{"formula": "rock-salt indium(III) nitride", "sg": "Fm-3m, cubic", "case": "constrained to the ZrN lattice", "lab value": "unstrained InN (P63mc): band gap = 0.7 eV (300 K, direct)", "xc": "PBE", "theoretical smallest direct gap [eV]": 1.134}